DFT results

According to PBEsol, SnGeSTe (Pm) ((100) plane strained biaxially by -1%) has a longest Sn–neighbour distance in the first coordination sphere of 3.095 Å and a perpendicular strain ε$_{⊥}$ along the (100) normal of 0.815 %.
According to optB88-vdW, Ti$_{5}$Mo (P$\bar{1}$) (remark: doubtful: it includes the strain energy of another functional's geometry) has a heat of formation of -0.04 eV/atom.
At the HSE06 level, ScWV4 (F-43m) shows an average volume per atom of 14.8 Å^3/atom.
At the PET-OMat-S (machine-learned potential) level, rubidium hexafluorotantalate (Fm$\bar{3}$m) (+2% [001] uniaxial strain, lateral dimensions fixed) shows an E$_{strain}$ of 1.033 meV per atom and a uniaxial stress (tension positive) of 0.584 GPa.
At the PBEsol level, Heusler YPd$_{2}$Sn shows a min. optical phonon freq. at Γ (imag. as negative) of 66.06 cm^-1.
At the rev-vdW-DF2 level, CaCu$_{4}$In (F$\bar{4}$3m) shows an electronic density of states near the Fermi level (within about 0.2 eV) of 0.473 states/eV per atom.
According to PBEsol, LaPtGe (I4$_{1}$md) has an electronic density of states near the Fermi level (within about 0.2 eV) of 0.633 states/eV per atom, a Drude plasma energy ħω_p averaged over directions of 2.918 eV, an unscreened plasma energy in the basal plane of 3.098 eV, an intraband plasma frequency ω$_{p}$ (E ∥ c) of 2.519 eV, a direction-averaged resistivity scaling figure of merit (ρ$_{0λ}$) of 22.48 10⁻¹⁶ Ω m² and an in-plane ρλ product of 20.07 10⁻¹⁶ Ω m².
At the PBEsol level, BeZnSi$_{2}$P$_{4}$ (I$\bar{4}$) (remark: doubtful) shows a mean clamped-ion dielectric constant of 10.35, an isotropic average of the lattice thermal conductivity tensor at 300 K of 39.75 W m⁻¹ K⁻¹, a lattice thermal conductivity perpendicular to the c axis at 300 K of 40.71 W m⁻¹ K⁻¹, a κ$_{L}$ along the c axis at 300 K of 37.82 W m⁻¹ K⁻¹, a κ$_{l}$,avg (300 K, no isotope scattering) of 42.82 W m⁻¹ K⁻¹ and a directionally averaged long-wavelength refractive index of 3.216.
At the PBEsol level, ScRh2Ni (P4/mmm) (on the lattice of ScRh2Pt) shows an electronic density of states near the Fermi level (within about 0.2 eV) of 1.216 states/eV per atom, an average Fermi velocity of 3.041 10⁵ m/s, a maximum atom-resolved spin moment of 0.000 μB, a Drude plasma energy ħω_p averaged over directions of 5.129 eV, an unscreened plasma energy in the basal plane of 5.215 eV and an intraband plasma frequency ω$_{p}$ (E ∥ c) of 4.954 eV.
At the PET-OMat-S+D3(BJ) (machine-learned potential) level, Ca$_{2}$NbN$_{3}$ (C2/c) shows a bulk modulus K of 123 GPa.
According to HISS, Ni$_{3}$Pd (Pm$\bar{3}$m) (lattice parameters set to Ni$_{3}$Fe values) has an electronic density of states near the Fermi level (within about 0.2 eV) of 0.267 states/eV per atom, a spin polarization P close to the Fermi level of -11.58 % and a maximum atom-resolved spin moment of 0.947 μB.
According to HSE12s, Ti2Ni2GeSi (R3m) (on the lattice of Ti2Pt2GeSi) has a calculated E$_{gap}$ of 0.44 eV.